Within r2SCAN+D3(BJ), a freestanding sheet of TaTe₂ (R3m, rhombohedral) (1-layer) is found to have a workfunction of 5.01 eV.

Sn substituting for Si (next to 1 Mo, 5 Pt and 2 Si) in MoPt2Si3 (Pmc21) (1 in 12) was studied in PBEsol, where its substitution energy equals 1.08 eV.

A neutral missing magnesium atom (site 3 of 3) in SnMg₃SrN₄ (Cm, monoclinic) (27-atom host supercell, chemical potentials taken from the elemental phases) was studied in HSE06 (remark: doubtful: it includes the strain energy of another functional's geometry), where its E_f equals 6.34 eV.

CuPd₇P₂ (I4/mmm, tetragonal) was studied in r²SCAN, where its lattice parameter a equals 3.919 Å, its c lattice constant equals 19.24 Å, its ρ equals 9.782 g/cc, its mean NN distance equals 2.466 Å and its minimum atomic pair distance r_min equals 2.356 Å.

A neutral missing cadmium atom (site 2 of 4) in ZnCd₄Mg₂Se₇ (R3m, rhombohedral) (42 atoms per supercell) was studied in r2SCAN+D4, where its calculated largest Eg near the Fermi energy equals 1.381 eV and its calculated energy separation between the highest filled and lowest empty states equals 0.000 eV.

Within PET-OMat-S (machine-learned potential), TiHfN₂Se (C2/m, monoclinic) is found to have a shear modulus (VRH average) of 69.93 GPa, a Hill Young's modulus EH of 179.5 GPa, a highest Γ-point phonon frequency of the simulation cell of 654.2 1/cm, a ΔH_mix relative to Ti₂N₂Se (P-3m1) and Hf₂N₂Se (P-3m1) of 14.41 meV atom⁻¹, a VRH Poisson's ratio of 0.284 and a longitudinal sound velocity vl (polycrystalline) of 5.444 km s⁻¹.

Within PBEsol, the (11-20) facet of Li₂Ba₂SbBi (P-6m2, hexagonal) (12.3 Å thick film) is found to have an ionisation energy of 3.25 eV.

The (001) facet of CoZrMg (Cmcm, orthorhombic) (11.9 Å thick film) was studied in r2SCAN+rVV10, where its electronic density of states near the Fermi level (within about 0.2 eV) equals 0.839 states/eV per atom.

Within HISS, the (110) facet of Bi₅Ga₂Ba₅ (C2/m, monoclinic) (4.5 Å thick film) (remark: doubtful: it includes the strain energy of another functional's geometry) is found to have a surface formation energy of 0.52 J/m^2.

The (010) facet of PbInBa₂P (P2₁/m, monoclinic) (7.1 Å thick film) was studied in r2SCAN+SOC (remark: doubtful: it includes the strain energy of another functional's geometry), where its surface formation energy equals 0.63 J/m^2.

Within PBEsol, the (101) surface of Zr4FeAg (P4/mcc) (8.4 Å film) is found to have a workfunction of 3.62 eV.

Within HSE06, a thin film exposing the (010) face of PtIr₂ (thickness ~12 Å, Cu replacing the outermost Ir atoms) is found to have a calculated band gap of 0.00 eV.

Within r2SCAN+D3(BJ)-ATM, the (010) facet of RuBa₂O₂Se₂ (C2/m, monoclinic) (4.0 Å thick film) is found to have a net magnetization of 0.29 μ_B/atom.

A silicon atom occupying a carbon lattice site in Ta₃CN₂ (P-6m2, hexagonal) (12.5% Si-doped) was studied in r2SCAN+SOC, where its electronic density of states near the Fermi level (within about 0.4 eV) equals 0.406 states/eV per atom.

Within PBEsol, a platinum atom occupying a titanium lattice site (15-fold site) in hexagonal Ti₅Si₃ (substitution level 1/20) is found to have an electronic density of states near the Fermi level (within about 0.4 eV) of 0.735 states/eV per atom.

Within r²SCAN, Ta substituting for W in VWCr2 (P4/mmm) (1 in 8) is found to have an electronic density of states near the Fermi level (within about 0.4 eV) of 0.632 states/eV per atom.